| compound | system | theory | remark | result |
|---|---|---|---|---|
| dissociation of adsorbed SiH₂I₂ into adsorbed SiH₂I and I on PF₃-precovered Co/Si-terminated CoSi(100) (4.3 PF₃/nm²) | 1.17 nm² of surface per periodic cell | RPBE//rev-vdW-DF2 | only an estimate, as no saddle converged | reverse activation barrier from the separately adsorbed products 2.39 eV; energy of the transition state relative to the gas-phase reactant 2.58 eV |
| splitting of IrH(PF₃)₄* into IrH(PF₃)₃* and PF₃* on the (111) face of iridium with preadsorbed phosphorus at 5.0 × 10¹⁴ cm⁻² | 1.61 nm² of surface per periodic cell | RPBE//rev-vdW-DF2 | the surface itself rearranges; the layer rearranges into a higher form than its reference, and a lower one may exist | reverse activation barrier from the separately adsorbed products 2.08 eV |
| N₂O* → N₂* + O* on Rh(111) precovered with 9.9 O/nm² | 1.01 nm² of surface per periodic cell | RPBE//rev-vdW-DF2 | the layer rearranges into a higher form than its reference, and a lower one may exist; the barrier may be far too high, as the path may not begin at the reactant's lowest pose; the search may have missed a lower arrangement of the layer | reverse activation barrier from the separately adsorbed products 2.50 eV |
| SiH₃CH₃* → SiH₂CH₃* + H* on F-precovered, Si-terminated tetragonal MoSi₂(112) (16.9 F/nm²) | 1.24 nm² of surface per periodic cell | rev-vdW-DF2 | this method missed its lab check on clean surfaces' barriers; the surface itself rearranges; the layer rearranges into a higher form than its reference, and a lower one may exist; an adsorbed state may be short-lived; the layer has a lower arrangement that the search missed; may include a further rebuilding of the surface; only an estimate, as no saddle converged | reverse activation barrier from the separately adsorbed products 0.92 eV |
| conversion of molecularly adsorbed H₂ to 2 surface-bound H atoms on Si-terminated WSi₂(112) (tetragonal phase, preadsorbed H areal density 9.6 nm⁻²) | 1.24 nm² of surface per periodic cell | r2SCAN+rVV10//rev-vdW-DF2 | the same calculation in rev-vdW-DF2 missed its lab check on clean surfaces' barriers; the layer rearranges into a higher form than its reference, and a lower one may exist | reverse activation barrier from the separately adsorbed products 1.43 eV |
| the reaction Cu(P(CH3)3)(acac)* → Cu(P(CH3)3)* + acac* on Al-terminated θ-CuAl2(001) precovered with 10.9 Al per nm² | 1.83 nm² cell, acac: acetylacetonate | RPBE//rev-vdW-DF2 | the surface itself rearranges; the layer rearranges into a higher form than its reference, and a lower one may exist; the saddle has no imaginary mode on a rigid slab; an earlier saddle may be higher | reverse activation barrier from the separately adsorbed products 1.43 eV |
| reaction SiHCl₃* → SiHCl₂* + Cl* on Si-terminated IrSi(011) (axes b < a < c) precovered with 7.6 Si per nm² | 1.57 nm² of surface per periodic cell | RPBE//rev-vdW-DF2 | the surface itself rearranges; a pose with a barely broken bond is lower; an adsorbed state may be short-lived; the saddle is mainly another motion than the bond's breaking | reverse activation barrier from the separately adsorbed products 1.37 eV |
| reaction H2O* + O* → 2 OH* on Si-terminated NbSi2(10-12) precovered with 13.7 O per nm² | 1.53 nm² of surface per periodic cell | RPBE//rev-vdW-DF2 | the surface itself rearranges; the layer has a lower arrangement that the search missed; the layer rearranges into a higher form than its reference, and a lower one may exist; may include a further rebuilding of the surface; the barrier may be too low, as DFT didn't follow the whole path | reverse activation barrier from the separately adsorbed products 2.70 eV |